Calculations on the (100) surface of LaSbTe [P4/nmm] (outermost layer LaSbTe, subsurface LaSbTe) with r2SCAN+rVV10 yield a Δz of surface La (positive away from the slab center) of -0.24 Å, a Δz of surface Sb (positive away from the slab center) of -0.05 Å and a Δz of surface Te (positive away from the slab center) of 0.25 Å.
Calculations on the (10-10) surface of Ta3AlC2 MAX phase (outermost layer C (out of TaC), subsurface Ta (out of TaC) and TaAl) with DFT (r2SCAN) yield a Δz of surface C (positive away from the slab center) of -0.17 Å.
Calculations on the (111) surface of full-Heusler Ru2MnSn (outermost layer half a plane of Mn, subsurface Ru) with DFT (r2SCAN) yield a Δz of surface Mn (positive away from the slab center) of -0.19 Å.
Calculations on the (001) surface of Sr2Sn(OH)8 [P21/c] (outermost layer half a plane of O4H2, subsurface 2 H) with DFT (r2SCAN) yield a Δz of surface H (positive away from the slab center) of 0.26 Å.
With DFT (r2SCAN), we obtain for the (10-10) surface of Sr2H3I [P-3m1] (ending in half a plane of HI over SrH) a Δz of surface H (positive away from the slab center) of -0.38 Å and a Δz of surface I (positive away from the slab center) of 0.10 Å.
With DFT (r2SCAN), we obtain for the (101) surface of SrMgSbF [P4/nmm] (outermost layer Sr, subsurface MgF) a Δz of surface Sr (positive away from the slab center) of -0.45 Å.
Calculations on the (100) surface of MgRu2Ga2 [P4/mbm] (outermost layer half a plane of Mg, subsurface Ga) with DFT (r2SCAN) yield a Δz of surface Mg (positive away from the slab center) of -0.25 Å.
With DFT (r2SCAN), we obtain for the (001) surface of barium zinc oxysulfide [Cmcm] (outermost layer half a plane of BaZnS, subsurface O) a Δz of surface Ba (positive away from the slab center) of -0.30 Å, a Δz of surface Zn (positive away from the slab center) of -0.32 Å and a Δz of surface S (positive away from the slab center) of 0.30 Å.
With r2SCAN+rVV10, we obtain for the (012) surface of C8H4ClN2OTl [P21/c] (outermost layer H, subsurface 2 H (out of TlH2), Tl (out of TlH2) and C) a Δz of surface H (positive away from the slab center) of 0.01 Å.
Calculations on the (0001) surface of Nb3AsTe3 [P63/m] (outermost layer Nb3AsTe3, subsurface Nb3AsTe3) with DFT (r2SCAN) yield a Δz of surface Nb (positive away from the slab center) of -0.34 Å, a Δz of surface As (positive away from the slab center) of 0.00 Å and a Δz of surface Te (positive away from the slab center) of 0.60 Å.
With DFT (r2SCAN), we obtain for the (111) surface of In2Ti2O7 [C2/m] (outermost layer O, subsurface O and In) a Δz of surface O (positive away from the slab center) of -0.05 Å.
With DFT (r2SCAN), we obtain for the (101) surface of MgHfN2 [I41/amd] (outermost layer MgN, subsurface HfN) a Δz of surface N (positive away from the slab center) of -0.09 Å and a Δz of surface Mg (positive away from the slab center) of -0.15 Å.
Calculations on the (10-11) surface of Pd7P3 [R-3] (outermost layer Pd, subsurface P) with DFT (r2SCAN) yield a Δz of surface Pd (positive away from the slab center) of -0.17 Å.
With DFT (r2SCAN), we obtain for the (10-11) surface of La5Pb3 [P63/mcm] (outermost layer La, subsurface Pb) a Δz of surface La (positive away from the slab center) of -0.28 Å.
Calculations on the (001) surface of La3Os [Pnma] (outermost layer Os, subsurface La) with DFT (r2SCAN) yield a Δz of surface Os (positive away from the slab center) of -0.59 Å.
With DFT (r2SCAN), we obtain for the (101) surface of BeGeAs2 [I-42d] (ending in half a plane of As over Be) a Δz of surface As (positive away from the slab center) of -0.13 Å.